Compound & Symmetry & System & Method & Formation energy [eV per atom] & experimental value \\
\hline
Ga12Al3BP16 & I-43m & - & r2SCANh & -0.6 & - \\
CdAl$_{2}$GeN$_{4}$ & Pmn2$_{1}$ & - & DFT (r2SCAN) & -0.8 & - \\
HgIn2Se3 & C2/m & - & r2SCAN+rVV10 & -0.5 & - \\
LuTiO$_{3}$Br & C2/m & - & DFT (r2SCAN) & -3.2 & - \\
Zr$_{2}$BS MAX phase & - & - & DFT-PBEsol & -1.3 & - \\
CdSiAsP & Cc & - & r2SCAN+D4 & -0.2 & - \\
Au3 Li2 Sm1 & P4/mmm, tetragonal & - & DFT (r2SCAN) & -0.6 & - \\
K16Na16PbO3(TeO3)15 & P3 & no spin & DFT (r2SCAN) & -1.6 & - \\
HoCoSi & P4/nmm & - & revTPSS & -0.8 & - \\
Nb$_{15}$CdB$_{16}$ & Cmm2 & - & DFT (r2SCAN) & -0.7 & - \\
Sm2ZnSb4 & P-4m2 & - & r2SCAN+rVV10 & -0.9 & - \\
GaVO$_{4}$ (gallium vanadate) & I$\bar{4}$ & - & DFT (r2SCAN) & -2.3 & - \\
SnMo$_{7}$(P$_{2}$O$_{7}$)$_{8}$ & P$\bar{1}$ & - & r2SCAN+U & -2.3 & - \\
ordered In$_{0.5}$Ga$_{0.5}$O & Pbca & - & DFT (r2SCAN) & -1.5 & - \\
Ir$_{3}$Zn & R$\bar{3}$m & - & DFT (r2SCAN) & -0.1 & - \\
Ag1 N1 Y3 & Cmcm, orthorhombic & - & DFT (r2SCAN) & -0.9 & - \\
Li13Mg3 & Amm2 & - & r2SCAN+rVV10 & 0.0 & - \\
Ba$_{15}$MnSn$_{8}$Te$_{24}$ & P1 & - & HSEsol & -1.3 & - \\
CaBe$_{15}$Se$_{8}$S$_{8}$ & Fmm2 & - & r2SCANh & -1.1 & - \\
Cu$_{2}$ZnSiSe$_{2}$S$_{2}$ & P1 & - & r2SCAN+rVV10 & -0.6 & - \\
Ag4TeS5 & I4/m & - & DFT (r2SCAN) & 0.0 & - \\
Ta$_{2}$Ge & I4/mcm & - & DFT (r2SCAN) & -0.3 & - \\
Cu$_{8}$Hg$_{4}$TcSi$_{3}$Te$_{8}$Se$_{8}$ & C2 & - & r2SCAN+rVV10 & -0.2 & - \\
ZrTa$_{3}$C$_{4}$ & I4/mmm & - & DFT (r2SCAN) & -0.8 & - \\
Gd8CoAl7O24 & P-1 & - & hybrid DFT (HSE06) & -3.3 & - \\
ordered Mg$_{0.25}$Cd$_{0.25}$Zn$_{0.5}$Te & I$\bar{4}$ & - & r2SCAN+rVV10 & -0.6 & - \\
beta-arsenic telluride & - & - & r2SCAN+rVV10 & 0.0 & As2Te3 (C2/m): formation enthalpy = -9 kcal/mol, or -0.0781 eV/atom (298 K) \\
Ca$_{2}$TiRuO$_{6}$ & P2$_{1}$/c & - & DFT (r2SCAN) & -2.8 & - \\
T′-lanthanum cuprate & - & - & r2SCAN+rVV10 & -2.9 & - \\
BaCu$_{2}$SnS$_{4}$ (CBTS) & P3$_{1}$21 & - & DFT (r2SCAN) & -1.0 & - \\
Bi$_{2}$SbTe$_{3}$ & P$\bar{3}$m1 & - & DFT (r2SCAN) & -0.2 & - \\
TiCuIn & P6$_{3}$/mmc & - & DFT (r2SCAN) & -0.2 & - \\